Computed values

KAlSeS (No. 5) by SCAN (remark: doubtful: it includes the strain energy of another functional's geometry) => mixing enthalpy with respect to C2/c KAlS2 and C2/c KAlSe2 4.227 meV/atom